Computed values

the first transition state in the aqueous cleavage of the Si-N bond of Si(NH2)F2-N(SiH3)2 (a cluster model of silicon nitride) by water, 3 further explicit waters, in pure water, associative path; at this point: Si-O forms / B3LYP-D4/C-PCM / length of the Si–N bond to the leaving group 1.705 angstrom / imaginary frequency magnitude 65 cm-1 / length of the forming Si–O bond 2.579 angstrom / bond angle between the attacking and departing groups 80 °
second intermediate in the aqueous cleavage of the Si-N bond of Si(OH)3-NH2 (a cluster model of silicon nitride) by water (helped by ethylenediamine), 3 further explicit waters, etchant at 1 mol/L, associative path; at this point: adduct / B3LYP-D4/C-PCM / length of the Si–N bond to the leaving group 2.009 angstrom
third intermediate in the aqueous cleavage of the Si-N bond of Si(NH2)3-NHSi(NH2)3 (a cluster model of silicon nitride) by HF with H3O⁺, 3 further explicit waters, etchant at 1 mol/L, its parts already together, associative path; at this point: adduct / B3LYP-D4/C-PCM / length of the Si–N bond to the leaving group 1.792 angstrom
the fifth transition state in the aqueous cleavage of the Si-N bond of Si(NH2)3-NHSi(CH3)3 (a cluster model of SiCN) by H3PO4, 3 further explicit waters, etchant at 1 mol/L, associative path; at this point: H transfer / B3LYP-D4/C-PCM / length of the Si–N bond to the leaving group 1.713 angstrom / imaginary frequency magnitude 859 cm-1
the third transition state in the aqueous cleavage of the Si-N bond of Si(NH2)3-NHSiH3 (a cluster model of silicon nitride) by HF with HCl, 3 further explicit waters, etchant at 1 mol/L, its parts already together, associative path; at this point: 2 H transfers / B3LYP-D4/C-PCM / length of the Si–N bond to the leaving group 1.781 angstrom / imaginary frequency magnitude 1032 cm-1
fifth intermediate in the aqueous cleavage of the Si-N bond of Si(OSiH3)2(NH2)-NHSiH3 (a cluster model of silicon oxynitride) by F⁻, 3 further explicit waters, etchant at 1 mol/L, associative path; at this point: adduct / B3LYP-D4/C-PCM / length of the Si–N bond to the leaving group 2.058 angstrom / Si–F distance to the incoming group 1.743 angstrom / new bond–leaving group bond angle 82 °
second transition state in the aqueous cleavage of the Si-N bond of Si(NH2)(OH)2-NH2 (a cluster model of silicon nitride) by acid hydrolysis with H3O⁺, 3 further explicit waters, etchant at 1 mol/L, associative path; at this point: H transfer / B3LYP-D4/C-PCM / length of the Si–N bond to the leaving group 1.970 angstrom / imaginary frequency magnitude 518 cm-1
transition state of the gas-phase reaction Si(CH3)3(N(CH3)2) + SiH(OSiH3)3 → Si(CH3)3(Si(OSiH3)3) + HN(CH3)2, singlet path; second reactant: a molecular model of a hydride; surface modeled: silica / ωB97X-D3(BJ) / bond-breaking Si···N distance 1.91 angstrom / MBO(Si–N) for the breaking bond 0.69 / bond-breaking H···Si distance 2.38 angstrom / MBO(H–Si) for the breaking bond 0.18 / forming Si–Si bond length 3.02 angstrom / Mayer bond order of the forming Si-Si bond 0.36
the second transition state in the aqueous cleavage of the Si-N bond of Si(NH2)2(OH)-NHSiH3 (a cluster model of silicon nitride) by water (helped by H3PO4), 3 further explicit waters, etchant at 1 mol/L, associative path; at this point: 2 H transfers / B3LYP-D4/C-PCM / length of the Si–N bond to the leaving group 1.749 angstrom / imaginary frequency magnitude 616 cm-1
gas-phase reaction Al(CH3CH(CH3)O)(CH3)2 + cyclo[NHSiH2NHSiH2] → Al(NHSiH2NHSiH2OCH(CH3)2)(CH3)2, second reactant: a molecular model of a silazane ring of two Si; surface modeled: silicon nitride / ωB97X-D3(BJ) (remark: a structure keeps a stray imaginary mode) / length of the silicon–nitrogen bond that reacts in the second reactant 1.73 angstrom / Mayer bond order in reactant 2 of the Si–N bond involved in the reaction 1.05 / net atomic charge of the reacting Si in reactant 2 by Hirshfeld partitioning 0.42 e
third intermediate in the aqueous cleavage of the Si-N bond of Si(NHSiH3)2F-NHSiH3 (a cluster model of silicon nitride) by NH3, 3 further explicit waters, etchant at 1 mol/L, associative path; at this point: adduct / B3LYP-D4/C-PCM / length of the Si–N bond to the leaving group 2.025 angstrom / Si–O distance to the incoming group 1.785 angstrom / new bond–leaving group bond angle 88 °
gaseous Si(NMe2)2(OMe)⁻, singlet, anion of: bis(dimethylamido)(methoxo)silicon / ωB97X-D3(BJ) / distance between the central Si atom and a coordinating N atom 1.813 angstrom / distance between Si and O 1.759 angstrom / angle N-Si-N 103 ° / minimum bond angle θ(N–Si–O) 96 ° / largest nitrogen–silicon–oxygen bond angle 97 °
product complex of the gas-phase ligand exchange Cu(Me-amd) + Si2H6 → CuH + CH3NC(CH3)N(CH3)SiH2SiH3, singlet; Me-amd: N,N'-dimethylacetamidinate / ωB97X-D3(BJ) / r_Si–N (bond formed during the reaction) 1.79 angstrom / MBO(Si–N) for the bond formed during the reaction 0.94
first transition state in the aqueous cleavage of the Si-N bond of Si(OH)3-NH2 (a cluster model of silicon nitride) by F⁻, 3 further explicit waters, etchant at 1 mol/L, associative path; at this point: Si-F forms / B3LYP-D4/C-PCM / length of the Si–N bond to the leaving group 1.731 angstrom / imaginary frequency magnitude 161 cm-1 / length of the forming Si–F bond 2.242 angstrom / bond angle between the attacking and departing groups 82 °
the seventh transition state in the aqueous cleavage of the Si-N bond of Si(NH2)3-NHSiH3 (a cluster model of silicon nitride) by water (helped by H2SO4), 3 further explicit waters, etchant at 1 mol/L, its parts already together, associative path; at this point: Si-N breaks / B3LYP-D4/C-PCM / length of the Si–N bond to the leaving group 2.814 angstrom / imaginary frequency magnitude 84 cm-1
second transition state for Si–N bond breaking in aqueous silicon nitride etching by H2O with the aid of HF (cluster model Si(NHSiH3)2F-NHSiH3), 3 further explicit waters, etchant at 1 mol/L, associative path; at this point: 2 H transfers / B3LYP-D4/C-PCM / length of the Si–N bond to the leaving group 1.734 angstrom / imaginary frequency magnitude 560 cm-1
the first transition state in the aqueous cleavage of the Si-N bond of Si(CH3)(NH2)2-NHSiH3 (a cluster model of SiCN) by HF with H3O⁺, 3 further explicit waters, etchant at 1 mol/L, its parts already together, associative path; at this point: Si-F forms / B3LYP-D4/C-PCM / length of the Si–N bond to the leaving group 1.688 angstrom / imaginary frequency magnitude 122 cm-1 / length of the forming Si–F bond 2.413 angstrom / bond angle between the attacking and departing groups 76 °
product complex of the gas-phase silylation Cu(Me-amd) + Si2H6 → Cu(SiH3) + SiH3N(C(CH3)(NCH3))(CH3), singlet; Me-amd: N,N'-dimethylacetamidinate / ωB97X-D3(BJ) / r_Si–N (bond formed during the reaction) 1.77 angstrom / MBO(Si–N) for the bond formed during the reaction 0.97
the fourth transition state in the aqueous cleavage of the Si-N bond of Si(NHSiH3)3-NH2 (a cluster model of silicon nitride) by HO2⁻ (keeping its O-O bond), 3 further explicit waters, etchant at 1 mol/L, associative path; at this point: Si-N breaks / B3LYP-D4/C-PCM / length of the Si–N bond to the leaving group 2.771 angstrom / imaginary frequency magnitude 91 cm-1
the third transition state in the aqueous cleavage of the Si-N bond of SiF3-NH2 (a cluster model of silicon nitride) by water (helped by H3PO4), 3 further explicit waters, etchant at 1 mol/L, associative path; at this point: Si-N breaks / B3LYP-D4/C-PCM / length of the Si–N bond to the leaving group 2.824 angstrom / imaginary frequency magnitude 168 cm-1
first intermediate in the aqueous cleavage of the Si-N bond of Si(NH2)2(OH)-NHSiH3 (a cluster model of silicon nitride) by water, 3 further explicit waters, in pure water, associative path; at this point: adduct / B3LYP-D4/C-PCM / length of the Si–N bond to the leaving group 1.744 angstrom
the intermediate in the aqueous cleavage of the Si-N bond of Si(CH3)(OH)2-NHSiH3 (a cluster model of SiCN) by acid hydrolysis with H3O⁺, 3 further explicit waters, etchant at 1 mol/L, associative path; at this point: adduct / B3LYP-D4/C-PCM / length of the Si–N bond to the leaving group 1.985 angstrom
third intermediate in the aqueous cleavage of the Si-N bond of Si(NH2)2F-NHSiH3 (a cluster model of silicon nitride) by F⁻, 4 further explicit waters, etchant at 1 mol/L, associative path; at this point: adduct / B3LYP-D4/C-PCM / length of the Si–N bond to the leaving group 1.850 angstrom / Si–O distance to the incoming group 1.777 angstrom / new bond–leaving group bond angle 174 °
third transition state in the aqueous cleavage of the Si-N bond of Si(OH)3-N(SiH3)2 (a cluster model of silicon nitride) by water, 3 further explicit waters, in pure water, associative path; at this point: Si-N breaks / B3LYP-D4/C-PCM / length of the Si–N bond to the leaving group 2.339 angstrom / imaginary frequency magnitude 165 cm-1
first intermediate in the aqueous cleavage of the Si-N bond of SiF2-NH in the ring SiF2NH(SiH2NH)2 (a cluster model of silicon nitride) by HF2⁻, 3 further explicit waters, etchant at 1 mol/L, associative path; at this point: adduct / B3LYP-D4/C-PCM / length of the Si–N bond to the leaving group 1.757 angstrom
second intermediate in the aqueous cleavage of the Si-N bond of Si(NH2)3-NH2 (a cluster model of silicon nitride) by HF with acetic acid, 3 further explicit waters, etchant at 1 mol/L, its parts already together, associative path; at this point: adduct / B3LYP-D4/C-PCM / length of the Si–N bond to the leaving group 1.867 angstrom / Si–F distance to the incoming group 1.703 angstrom / new bond–leaving group bond angle 88 °
fourth intermediate in the aqueous cleavage of the Si-N bond of Si(NHSiH3)2F-NHSiH3 (a cluster model of silicon nitride) by HF with H3PO4, 3 further explicit waters, etchant at 1 mol/L, its parts already together, associative path; at this point: adduct / B3LYP-D4/C-PCM / length of the Si–N bond to the leaving group 1.929 angstrom / Si–O distance to the incoming group 1.716 angstrom / new bond–leaving group bond angle 93 °
TS for the gas-phase reaction of NH3 with SiH(NH2)3 to give H2 and Si(NH2)4, singlet path; second reactant: a molecular model of a hydride on nitride; surface modeled: silicon nitride / ωB97X-D3(BJ) / length of the forming Si–N bond 1.88 angstrom / Mayer's bond order for the nascent silicon-nitrogen bond 0.71
first saddle point along the path for aqueous-phase Si–N cleavage by OH⁻ in a Si(NH2)3–NH2 cluster representing silicon nitride, 3 further explicit waters, etchant at 1 mol/L, associative path; at this point: Si-O forms / B3LYP-D4/C-PCM / length of the Si–N bond to the leaving group 1.754 angstrom / imaginary frequency magnitude 158 cm-1 / length of the forming Si–O bond 2.452 angstrom / bond angle between the attacking and departing groups 79 °
the fourth intermediate in the aqueous cleavage of the Si-N bond of Si(NH2)2F-NHSiH3 (a cluster model of silicon nitride) by water (helped by HF), 3 further explicit waters, etchant at 1 mol/L, associative path; at this point: adduct / B3LYP-D4/C-PCM / length of the Si–N bond to the leaving group 1.766 angstrom
second intermediate in the aqueous cleavage of the Si-N bond of Si(NHSiH3)2(OH)-NHSiH3 (a cluster model of silicon nitride) by HF with HCl, 3 further explicit waters, etchant at 1 mol/L, its parts already together, associative path; at this point: adduct / B3LYP-D4/C-PCM / length of the Si–N bond to the leaving group 1.856 angstrom / Si–F distance to the incoming group 1.717 angstrom / new bond–leaving group bond angle 89 °
second transition state in the aqueous cleavage of the Si-N bond of SiH(OH)2-NHSiH3 (a cluster model of silicon nitride) by acid hydrolysis with H3O⁺, 3 further explicit waters, etchant at 1 mol/L, associative path; at this point: Si-N breaks and H transfer / B3LYP-D4/C-PCM / length of the Si–N bond to the leaving group 2.665 angstrom / imaginary frequency magnitude 272 cm-1